[r2SCAN meta-GGA] single Ar atom inserted into amorphous Ti₃₅Al₁₅N₅₀, average over simulation cells (remark: not checked against measurements; a site's energy may be too low, if the glass itself settled; a cell of the glass isn't fully settled; the settled glass's own saddles weren't calculated, which makes the barrier unsure; a most stable site has a host atom moved to another place, and a lower one may have been missed; an unconverged hop may be higher; the glass itself settled at a site, which makes this unsure; a learned potential made the glass): zero-point correction to the activation energy of diffusion = 0.00 eV